First-principles data

| crystal | space group | method | remark | energy of mixing from CsCaBr3 and CsCaCl3 in the Pm-3m structure [meV/atom] |
|---|---|---|---|---|
| Cs2Ca2Br5Cl | I4/mmm | PET-OMat-S+D3(BJ) (machine-learned potential) | doubtful: the cell and its end members may not have kept one structure | 1.246 |